| crystal | symmetry | case | method | result | measured |
|---|---|---|---|---|---|
| AuAlSe2 | Pmn21 | sheet, 4L | LDA | calculated direct band gap 0.409 eV | - |
| Al3P2As | Imm2 | - | PBE | mean atomic volume 22 Å³/atom | - |
| TaW | Cmmm | (100) surface plane, 9.7 Å slab | vdW-DF | workfunction 3.4 eV | - |
| YScAlN3 | Pmmm | - | PBE | bulk modulus K 184 GPa | - |
| NbMoCN | P3m1 | (11-20) surface plane, 4.4 Å slab | PBE | average nearest-neighbor distance ⟨d_NN⟩ 2.091 Å; film thickness measured between the outermost atomic centers 2.827 Å; minimum nearest-neighbour distance 2.033 Å | - |
| pyrochlore Y2Zr2O7 | - | neutral missing Zr atom (v_Zr), 44 atoms per supercell | B3LYP | calculated energy separation between the highest filled and lowest empty states 0.000 eV; net spin magnetisation per cell 4 Bohr magnetons; highest spin moment of any atom 0.598 Bohr magnetons | - |
| YAlO3 | R-3c | - | MACE-MPA-0 (machine-learned potential) | formation energy per atom -3.4 eV per atom | YAlO3 (perovskite, Pnma): formation enthalpy -1813.4 kJ/mol (298 K) |
| ordered Si0.75Ge0.25 | P-4m2 | - | LDA | mean atomic volume 21 Å³/atom | - |